With DFT (PBEsol), we obtain for a sheet of SnAu2F8 an ionization energy of 8.78 eV.